Simulation summary

crystal; case; method; remark; shortest Y–O bond [Å]; max. Y-O bond distance [Å]; bond length between surface Y and adsorbate Cl [Å]
pristine bixbyite-type Y2O3(111); "surface Y atom (bonded to 5 O, and to Cl of the adsorbate; 1.3 Å below the adsorbate-free surface's top heavy atom; one of 2 alike) beside intact adsorbed MoO2Cl2, coverage 0.52 × 10¹⁴ cm⁻²"; r²SCAN+rVV10; "partly dissociated, with a bond stretched by over 18%; at best metastable, as a reacted form is lower"; 2.13; 2.51; 2.77